GePTe₃ (space group R3̄), +3% equibiaxial strain in (0001); PET-OMAD-S+D3(BJ) (machine-learned potential); mean atomic volume: 26.1 Å³ per atom